First-principles data

formula, symmetry, case, method, remark, result
ZnLa2MnO6, "R-3, No. 148", -, r2SCAN+rVV10, -, enthalpy of formation -2.98 eV per atom
CaCu4Sb2, P42/mnm, -, r²SCAN, -, enthalpy of formation -0.26 eV per atom
TiMo2S2Se4, "P3m1, No. 156", external pressure of 0.5 GPa, rVV10, -, bulk modulus K 50 GPa
NaLi3PtO4, "P1, No. 1", -, WC, doubtful: it includes the strain energy of another functional's geometry, energy measured from that of the Cm ordering with an unlike-pair fraction of 58% 67.05 meV/atom